First-principles data

1. a-In-Ga-O (cation ratio In:Ga = 1:1), O atom (bonded to 3 In and 1 Ga; 2.65 Å from the defect) at interstitial H (charge +1; as a hydroxyl; nearest metals In at 2.7 Å, In at 2.7 Å, Ga at 2.8 Å, In at 2.8 Å and In at 2.9 Å): r²SCAN (remark: not checked against measurements; a learned potential made the glass; includes a lasting rearrangement of the glass; without the cell's charged background, about 0.2 eV higher per unit of positive charge; with the core hole its sign may differ) initial-state O 1s binding-energy shift (relative to its element's mean in the defect-free film) 0.21 eV, initial-state O 1s binding-energy shift (relative to the same atom without the defect) 0.20 eV
2. a-InGaZnO₄ at a low density of 5.53 g/cm³, O atom (bonded to 4 In; 2.91 Å from the defect) at an O vacancy (charge +2; the missing O was bonded to 2 In and 2 Zn; nearest metals In at 2.0 Å, Zn at 2.5 Å, In at 2.6 Å, Zn at 3.1 Å and Zn at 3.3 Å): r²SCAN (remark: not checked against measurements; a learned potential made the glass; includes a lasting rearrangement of the glass; without the cell's charged background, about 0.2 eV higher per unit of positive charge; with the core hole its sign may differ) initial-state O 1s binding-energy shift (relative to its element's mean in the defect-free film) -0.16 eV, initial-state O 1s binding-energy shift (relative to the same atom without the defect) 0.29 eV
3. amorphous In-Ga-Zn oxide (In:Ga:Zn = 2:1:2), O atom (bonded to 1 In, 1 Ga and 2 Zn; 2.56 Å from the defect) at an O vacancy (charge +2; the missing O was bonded to 2 In, 1 Ga and 1 Zn; nearest metals Ga at 2.1 Å, Zn at 2.4 Å, In at 2.4 Å, In at 2.6 Å and Ga at 3.2 Å): r²SCAN (remark: not checked against measurements; a learned potential made the glass; without the cell's charged background, about 0.2 eV higher per unit of positive charge; with the core hole its sign may differ) initial-state O 1s binding-energy shift (relative to its element's mean in the defect-free film) 0.30 eV, initial-state O 1s binding-energy shift (relative to the same atom without the defect) 0.28 eV
4. amorphous In-Ga-Zn-O (In:Ga:Zn = 1:1:4), O atom (bonded to 2 In and 1 Zn; 3.16 Å from the defect) at an O vacancy (charge 0; the missing O was bonded to 4 Zn; nearest metals Zn at 1.7 Å, Zn at 1.8 Å, Zn at 2.0 Å, Zn at 2.1 Å and Zn at 2.8 Å): r²SCAN (remark: not checked against measurements; a learned potential made the glass; with the core hole its sign may differ) initial-state O 1s binding-energy shift (relative to its element's mean in the defect-free film) 0.29 eV, initial-state O 1s binding-energy shift (relative to the same atom without the defect) -0.04 eV
5. amorphous In-Ga-Zn oxide (In:Ga:Zn = 3:2:1), O atom (bonded to 2 In, 1 Ga and 1 Zn; 4.00 Å from the defect) at interstitial H (charge -1; as H on metal; nearest metals Ga at 1.8 Å, In at 2.0 Å, Zn at 2.4 Å, In at 2.5 Å and Ga at 2.8 Å): r²SCAN (remark: not checked against measurements; a learned potential made the glass; usually not the lowest form at this charge; includes a lasting rearrangement of the glass; without the cell's charged background, about 0.2 eV higher per unit of positive charge; with the core hole its sign may differ) initial-state O 1s binding-energy shift (relative to its element's mean in the defect-free film) -0.02 eV, initial-state O 1s binding-energy shift (relative to the same atom without the defect) -0.30 eV
6. amorphous In-Ga-Zn oxide (In:Ga:Zn = 1:1:2), O atom (bonded to 2 In, 1 Ga and 1 Zn; 2.98 Å from the defect) at an O vacancy holding one H (charge +1; as H on metal; the missing O was bonded to 1 In, 1 Ga and 2 Zn; nearest metals Zn at 2.0 Å, Zn at 2.0 Å, In at 2.2 Å, Ga at 2.5 Å and Zn at 3.4 Å): r²SCAN (remark: not checked against measurements; a learned potential made the glass; without the cell's charged background, about 0.2 eV higher per unit of positive charge; with the core hole its sign may differ) initial-state O 1s binding-energy shift (relative to its element's mean in the defect-free film) 0.65 eV, initial-state O 1s binding-energy shift (relative to the same atom without the defect) 0.21 eV
7. amorphous In-Ga-Zn-O (In:Ga:Zn = 2:1:3), O atom (bonded to 1 In and 3 Zn; 3.20 Å from the defect) at an O vacancy (charge 0; the missing O was bonded to 1 In and 2 Zn; nearest metals In at 1.2 Å, Zn at 2.3 Å, Zn at 2.4 Å, In at 3.0 Å and Zn at 3.1 Å): r²SCAN (remark: not checked against measurements; a learned potential made the glass; includes a lasting rearrangement of the glass; with the core hole its sign may differ) initial-state O 1s binding-energy shift (relative to its element's mean in the defect-free film) -0.03 eV, initial-state O 1s binding-energy shift (relative to the same atom without the defect) -0.01 eV
8. amorphous In-Ga-Zn-O (In:Ga:Zn = 5:1:6), O atom (bonded to 1 Ga and 3 Zn; 2.92 Å from the defect) at interstitial H (charge +1; as a hydroxyl; nearest metals Zn at 2.6 Å, Zn at 2.6 Å, In at 2.6 Å, Zn at 2.8 Å and Zn at 2.8 Å): r²SCAN (remark: not checked against measurements; a learned potential made the glass; includes a lasting rearrangement of the glass; without the cell's charged background, about 0.2 eV higher per unit of positive charge; with the core hole its sign may differ) initial-state O 1s binding-energy shift (relative to its element's mean in the defect-free film) 1.11 eV, initial-state O 1s binding-energy shift (relative to the same atom without the defect) 0.04 eV